amorphous Ge49In14Se37; r2SCAN with HSE06's shift (remark: a learned potential made the glass; this method failed a lab check: Tauc gap, between like materials); computed Tauc-plot optical bandgap: 0.532 eV
amorphous Sb35As17Te48; r2SCAN with HSE06's shift (remark: a learned potential made the glass; this method failed a lab check: Tauc gap, between like materials); computed Tauc-plot optical bandgap: 0.555 eV
Ge0.27Sb0.33Te0.4 glass; r2SCAN with HSE06's shift (remark: a learned potential made the glass; this method failed a lab check: Tauc gap, between like materials); computed Tauc-plot optical bandgap: 0.393 eV
Ge0.18As0.21Se0.61 glass; r2SCAN with HSE06's shift (remark: a learned potential made the glass; this method failed a lab check: Tauc gap, between like materials); computed Tauc-plot optical bandgap: 1.683 eV
Ag0.23Sb0.23Te0.27Se0.27 glass; r2SCAN with HSE06's shift (remark: a learned potential made the glass; this method failed a lab check: Tauc gap, between like materials); computed Tauc-plot optical bandgap: 0.789 eV
Al0.7Si0.22Sr0.08O1.57 glass; r2SCAN with HSE06's shift (remark: a learned potential made the glass); computed Tauc-plot optical bandgap: 5.805 eV; refractive index at 633 nm: 1.623
amorphous Al64Si36 oxide; r2SCAN with HSE06's shift (remark: a learned potential made the glass); computed Tauc-plot optical bandgap: 6.114 eV; refractive index at 633 nm: 1.609
Ta0.86Ge0.14O2.43 glass; r2SCAN with HSE06's shift (remark: a learned potential made the glass); computed Tauc-plot optical bandgap: 4.768 eV; refractive index at 633 nm: 2.015
Ge0.28Te0.47S0.25 glass; r2SCAN with HSE06's shift (remark: a learned potential made the glass; this method failed a lab check: Tauc gap, between like materials); computed Tauc-plot optical bandgap: 0.835 eV
Hf0.93Zr0.07O2 glass; r2SCAN with HSE06's shift (remark: a learned potential made the glass); computed Tauc-plot optical bandgap: 5.385 eV; refractive index at 633 nm: 2.104
Se0.9P0.1 glass; r2SCAN with HSE06's shift (remark: a learned potential made the glass; this method failed a lab check: Tauc gap, between like materials); computed Tauc-plot optical bandgap: 1.417 eV
Ge0.08Sb0.24S0.68 glass; r2SCAN with HSE06's shift (remark: a learned potential made the glass; this method failed a lab check: Tauc gap, between like materials); computed Tauc-plot optical bandgap: 2.025 eV
amorphous Si81Ca19 oxynitride with 77% N; r2SCAN with HSE06's shift (remark: a learned potential made the glass); computed Tauc-plot optical bandgap: 4.790 eV; refractive index at 633 nm: 1.936
amorphous Si60Al40 oxynitride with 36% N; r2SCAN with HSE06's shift (remark: a learned potential made the glass); computed Tauc-plot optical bandgap: 5.419 eV; refractive index at 633 nm: 1.750
Ti0.37Al0.35Hf0.28O1.825 glass; r2SCAN with HSE06's shift (remark: a learned potential made the glass); computed Tauc-plot optical bandgap: 4.245 eV; refractive index at 633 nm: 2.079
Ta0.59Ti0.31Hf0.1O2.295 glass; r2SCAN with HSE06's shift (remark: a learned potential made the glass); computed Tauc-plot optical bandgap: 4.365 eV; refractive index at 633 nm: 2.182